Simulation summary

wurtzite magnesium telluride, biaxial ε$_∥$ = +4.5%, (10$\bar{1}$0) plane by GGA-PBEsol -> calculated energy gap 1.87 eV [measured: unstrained MgTe (β, wurtzite, P63mc): band gap 3.49 eV (direct)]
GeZnTe$_2$ (space group I4/mcm), cell parameters taken from SnZnTe$_2$ by GGA-PBE -> DOS within ~0.2 eV of E$_F$ 0.494 states/eV per atom
WSnSe$_4$ (space group P3m1) by rev-vdW-DF2 -> ΔH$_f$ -0.21 eV/atom
ThZnSe3 (space group Cmcm) by GGA-PBEsol -> mass density 7.764 g/cm³, nearest-neighbor distance averaged over all atoms 2.683 angstrom, a-axis length 4.045 angstrom, b 12.52 angstrom, unit-cell parameter c 9.025 angstrom, Zn-site bond length averaged over the 6 nearest neighbours 2.658 angstrom
Zr$_2$AsO (space group R$\bar{3}$m), at p = 7.5 GPa by GGA-PBEsol -> DOS within ~0.2 eV of E$_F$ 0.532 states/eV per atom, average v$_F$ 4.658 10⁵ m/s
Ga7P3Sb4 (space group Imm2) by PBEsol+D3(BJ) -> calculated minimum direct band gap 0.190 eV
MoN (space group P-6m2), on the lattice of NbN by WC -> DOS within ~0.2 eV of E$_F$ 0.619 states/eV per atom, average v$_F$ 5.589 10⁵ m/s
TlAlPAs (space group R3m) by PET-OMAD-S (machine-learned potential) -> elastic stiffness coefficient c$_{44}$ 24.57 GPa, Poisson's ratio (Hill) 0.293, longitudinal wave velocity of the polycrystalline aggregate 4.209 km s⁻¹, transverse sound velocity v$_t$ of the polycrystalline aggregate 2.279 km s⁻¹, Debye temperature from elastic constants 259.2 K